First-principles data

We ran MACE-MPA-0 (machine-learned potential) on a neutral Ta-on-As antisite (next to 4 As, 4 Ta and 1 V) in TaVSi2As2 in P4mm (24-atom cell, from the pure elements) and found that its energy of formation is 2.63 eV.